According to r²SCAN on r²SCAN+rVV10 geometries, a C atom (in C10H29N4Ta; bonded to N and 3 C) of reacted Ta(NtBu)(NMe2)3 (turned into C10H29N4Ta (with H2 from the slab, on O)) on α-cristobalite SiO2(101) surface with 4.9 single silanol groups per nm² (coverage 0.61 per nm²) (remark: other products may be lower) has a ground-state partial charge on C from Bader analysis of 0.47 e, a Bader charge on C in the core-hole state, including the charge of the hole of -0.66 e and an adsorbate Bader electron gain in the core-hole state (overstates charge transfer) of 0.09.